DFT results

Compound & Space group & System & Method & Longest P–neighbour distance in the first coordination sphere [Å] & Strain perpendicular to the (001) plane [%] \\
\hline
orthorhombic Sr$_{4}$NiPtCu$_{2}$P$_{4}$ & Imm2 & -2% biaxial strain in the (001) plane & r²SCAN & 2.459 & 1.290 \\